Computed values

| formula | symmetry | system | method | remark | defect–defect interaction energy (negative if attractive) [eV] |
|---|---|---|---|---|---|
| Gd6AsO8 | Cm | close dopant pair | HSE06 | doubtful: it includes the strain energy of another functional's geometry | -7.880 |